Simulation summary

compound & space group & functional & remark & ΔHf [eV atom⁻¹] & expt. \\
\hline
Ta2S5 & Cmmm & PW91 & doubtful: it includes the strain energy of another functional's geometry & -0.67 & - \\
CoSi & Fm-3m & DFT (PBE) & - & 0.09 & CoSi (FeSi type, P213): formation enthalpy = -24 kcal/mol, or -0.52 eV/atom \\
MgTaNbO6 & P-421m & DFT (PBEsol) & - & -2.84 & - \\
HfTaC2 & P4/mmm & LAK & - & -0.90 & - \\
BiSbTe3 & Cm & r²SCAN+D3(BJ) & doubtful: it includes the strain energy of another functional's geometry & -0.13 & - \\
MoSSe & P-3m1 & r2SCAN meta-GGA & doubtful: it includes the strain energy of another functional's geometry & -0.84 & - \\
Pt3NiAl4 & R3 & DFT (PBEsol) & - & -0.93 & - \\
AgNi & P3m1 & r2SCAN meta-GGA & doubtful: it includes the strain energy of another functional's geometry & 0.23 & - \\
Zr2Si3C3Sn2 & R3m & DFT-LDA & doubtful: it includes the strain energy of another functional's geometry & 0.52 & - \\
ScAgSn & P-62m & optB86b-vdW & doubtful: it includes the strain energy of another functional's geometry & -0.50 & - \\
Ge3SSeTe & P3m1 & PET-MAD-S 1.6 (machine-learned potential) & doubtful: it relaxed to a cell whose proportions differ from the given one's by over 8% & -0.11 & - \\
ScB2N3 & Amm2 & PET-OMAD-S (machine-learned potential) & doubtful: it includes the strain energy of another functional's geometry & -0.92 & - \\
YScGa4N6 & Cm & r2SCAN meta-GGA & doubtful: it includes the strain energy of another functional's geometry & -0.98 & - \\
m-Ni4B3 & - & DFT (PBEsol) & - & -0.34 & Ni4B3 (orthorhombic, Pnma): formation enthalpy = -179.1 kJ/mol (298 K) \\
Sc2InAlO6 & P-6m2 & r2SCAN meta-GGA & - & -3.13 & - \\
1T-vanadium diselenide & - & rVV10 & - & -0.64 & - \\